[r²SCAN+rVV10] HfO₂:Si (Pca2₁, Si on 6.25% of cation sites), (111) epitaxial film, +1% biaxial strain, alloy modeled by one Hf₃₀Si₂O₆₄ SQS: effective coordination number of Si = 5.2, average bond length lav of Si = 1.798 Å, effective coordination number of Hf = 6.3, average bond length lav of Hf = 2.116 Å, effective coordination number of O = 3.1, average bond length lav of O = 2.081 Å
[r²SCAN+rVV10] Si-doped t-ZrO₂ (P42/nmc) with 3.12% cation substitution and 1.56% of O sites vacant, the vacancies left uncompensated, fully relaxed, single Zr₃₁SiO₆₃ SQS: effective coordination number of Si = 4.0, average bond length lav of Si = 1.675 Å, effective coordination number of Zr = 6.6, average bond length lav of Zr = 2.152 Å, effective coordination number of O = 3.2, average bond length lav of O = 2.120 Å
[r²SCAN+rVV10] P21/c monoclinic phase of Hf₀.₅Zr₀.₅O₂ with Si dopants occupying 6.25% of cation sites, in-plane cell vectors of the polar phase's (001) plane scaled by -1% biaxial strain, own orientation of lowest energy, one special quasi-random Hf₁₅Zr₁₅Si₂O₆₄ cell (remark: the monoclinic phase is strongly distorted): effective coordination number of Si = 4.4, average bond length lav of Si = 1.717 Å, effective coordination number of Hf = 6.5, average bond length lav of Hf = 2.115 Å, effective coordination number of Zr = 6.4, average bond length lav of Zr = 2.128 Å
[r²SCAN+rVV10] antipolar orthorhombic (Pbca) ZrO2 with Si on 6.25% of the cation sites, clamped to the polar phase's (111) plane at -1% biaxial strain, in its own lowest orientation, one quasi-random Zr30Si2O64 cell: effective coordination number of Si = 4.7, average bond length lav of Si = 1.762 Å, effective coordination number of Zr = 6.7, average bond length lav of Zr = 2.142 Å, effective coordination number of O = 3.2, average bond length lav of O = 2.095 Å